Simulation summary

We ran r2SCAN-L on a neutral platinum vacancy (V(Pt)) (site 1 of 3) in IrPt₃Ge₄ [Pm, no. 6] (32-atom host supercell, chemical potentials taken from the elemental phases) (remark: doubtful: it includes the strain energy of another functional's geometry) and found that its formation energy E_f is 0.9 eV.
We ran SevenNet-l3i5 (machine-learned potential) on a neutral zirconium vacancy (V(Zr)) (13-fold site) in Zr₄AgZn [P4/mmm, no. 123] (24-atom host supercell, chemical potentials taken from the elemental phases) and found that its formation energy E_f is 2.3 eV.
When a neutral gallium vacancy (V(Ga)) (site 4 of 5) in In₂Ga₅Sb₇ [R3m, no. 160] (42-atom host supercell, chemical potentials taken from the elemental phases) is calculated with SOGGA11 (remark: doubtful: it includes the strain energy of another functional's geometry), the formation energy E_f is 1.8 eV.
When a neutral calcium vacancy (V(Ca)) in CaCuAs [P6̄m2, no. 187] (24-atom host supercell, chemical potentials taken from the elemental phases) is calculated with DFT (PBEsol), the formation energy E_f is 3.4 eV.
We ran PET-OMAD-S (machine-learned potential) on neutral hydrogen at an interstitial site (Hᵢ) in Mg₂Hf₂Ti [I4/mmm, no. 139] (25-atom host supercell, chemical potentials taken from the elemental phases) and found that its formation energy E_f is -0.7 eV.
We ran r2SCAN+SOC on a neutral tin vacancy (V(Sn)) in SnGe₅ [P3̄m1, no. 164] (36-atom cell, Ge-rich growth conditions) (remark: doubtful: it includes the strain energy of another functional's geometry) and found that its formation energy E_f is 0.3 eV.
We ran hybrid DFT (HSE06) on neutral interstitial indium (Inᵢ) in ordered In₀.₈Al₀.₂Sb [I4̄, no. 82] (40-atom host supercell, chemical potentials taken from the elemental phases) (remark: doubtful: it includes the strain energy of another functional's geometry) and found that its formation energy E_f is 1.8 eV.
We ran DFT (r2SCAN) on a neutral strontium vacancy (V(Sr)) in SrPd₂Ga [P6₃/mmc, no. 194] (32-atom host supercell, chemical potentials taken from the elemental phases) (remark: doubtful) and found that its formation energy E_f is 3.3 eV.
We ran PET-OMAD-S (machine-learned potential) on a neutral indium vacancy (V(In)) in PdAuAgIn [P4₂/mmc, no. 131] (32-atom host supercell, chemical potentials taken from the elemental phases) and found that its formation energy E_f is 1.6 eV.
We ran r2SCAN+D4 on a neutral bismuth vacancy (V(Bi)) (site 1 of 2) in Bi₂Sb₄SeTe₈ [P3m1, no. 156] (45-atom host supercell, chemical potentials taken from the elemental phases) (remark: doubtful: it includes the strain energy of another functional's geometry) and found that its formation energy E_f is 2.3 eV.
When a neutral Sb-on-P antisite (site 2 of 3) in InAlPSb [Pmm2] (24-atom cell, from the pure elements) is calculated with r2SCAN+rVV10 (remark: doubtful: it includes the strain energy of another functional's geometry), the formation energy E_f is 0.7 eV.
When a neutral N interstitial in Ba2MgAg3Sn4 [P-4m2] (30-atom cell, from the pure elements) is calculated with SG4 (remark: doubtful: it includes the strain energy of another functional's geometry), the formation energy E_f is 0.9 eV.
When a neutral tungsten vacancy (V(W)) in TaWSe₃Te [Imm2, no. 44] (24-atom host supercell, chemical potentials taken from the elemental phases) is calculated with rVV10, the formation energy E_f is 2.4 eV.
When a neutral Cu vacancy in Mg3Y3AuCu2 [P31m] (27-atom cell, from the pure elements) is calculated with MACE-MPA-0 (machine-learned potential), the formation energy E_f is 1.1 eV.
We ran hybrid DFT (HSE06) on a neutral Rh vacancy in SrRhGa3 [I4mm] (25-atom cell, from the pure elements) (remark: doubtful: it includes the strain energy of another functional's geometry) and found that its formation energy E_f is 1.9 eV.
We ran hybrid DFT (HSE06) on a neutral hafnium vacancy (V(Hf)) (site 2 of 2) in Hf₄MoC₅ [R3̄m, no. 166] (30-atom host supercell, chemical potentials taken from the elemental phases) (remark: doubtful: it includes the strain energy of another functional's geometry) and found that its formation energy E_f is 10.6 eV.